Within DD-PBE0 on HSE06 geometries, Ga_As-Ga_As in zinc-blende GaAs (F-43m, No. 216) (charge 0, spin 1, about Cs symmetry, nucleus: As with 4 Ga at 2.45 to 2.48 Å, 3.92 Å from the atom with the most spin, mean of 2 alike) (remark: the ground state is unsure; the isotropic part lacks core polarization) is found to have an A_iso(⁷⁵As) of 16.9 MHz and a ⁷⁵As anisotropic hyperfine constant b (A∥ = a + 2b) of 6.91 MHz. Within PBEsol on HSE06 geometries, As_Si-Ga_Si in alpha-quartz SiO2 (P3221, No. 154) (charge -1, spin 1/2, about C1 symmetry, nucleus: As with 4 O at 1.69 to 1.88 Å, part of the defect and with the most spin) (remark: this charge is never the stable one; the isotropic part lacks core polarization; in a test radical the isotropic part was over 25% off the all-electron value) is found to have an A_iso(⁷⁵As) of 3839 MHz and a ⁷⁵As anisotropic hyperfine constant b (A∥ = a + 2b) of 70.8 MHz.